Calculations on the gas-phase reaction Pt(acac)2 → Pt(acac) + acac (acac: acetylacetonate) with a collision-limit estimate on ωB97M(2)//PBE0-D3(BJ) with Lindemann falloff (remark: not checked against measurements) yield a common logarithm of an upper bound to k in s⁻¹ at 300 °C, N2 bath gas at 100 Pa of -21.3.
Calculations on the gas-phase reaction NbCp(CO)4 → NbCp(CO)3 + CO with a collision-limit estimate on ωB97M-V//PBE0-D3(BJ) with Lindemann falloff (remark: not checked against measurements; unsure, as CCSD(T) disagrees; a ground state's spin is unsure; the products need a change of spin) yield a common logarithm of an upper bound to k in s⁻¹ at 300 °C, N2 bath gas at 100 Pa of 5.0.
Calculations on the gas-phase reaction BH2N(C(CH3)(NCH3))(CH3) → CH3NC(CH3)NCH2 + BH3 with transition-state theory on ωB97M-V//PBE0-D3(BJ) with Lindemann falloff (remark: this method missed its lab check on main-group rates; the saddle lies below the separated products) yield a common logarithm of an upper bound to k in s⁻¹ at 300 °C, N2 bath gas at 100 Pa of -6.2.
With a collision-limit estimate on r²SCAN-D4//PBE0-D3(BJ) with Lindemann falloff, we obtain for the gas-phase reaction Ru(CH2CHCHCH2)(CO)3 → Ru(CH2CHCHCH2)(CO)2 + CO (remark: not checked against measurements) a common logarithm of an upper bound to k in s⁻¹ at 300 °C, N2 bath gas at 100 Pa of 1.8.
With a collision-limit estimate on CCSD(T)//PBE0-D3(BJ) with Lindemann falloff, we obtain for the gas-phase reaction Ru(PF3)5 → Ru(PF3)4 + PF3 (remark: not checked against measurements) a common logarithm of an upper bound to k in s⁻¹ at 300 °C, N2 bath gas at 100 Pa of 3.2.